Q: What does DD-PBE0 on HSE06 geometries give for rhodium substituting for gallium (RhGa) in wurtzite GaN (P63mc) (charge -1, spin 3/2, about C3v symmetry, nucleus: Ga with 4 N at 1.95 Å, 5.19 Å from the atom with the most spin)?
A: The CQ(⁶⁹Ga) is -0.47 MHz and the N↑ − N↓ in the atom's Voronoi cell is 0.003 electrons.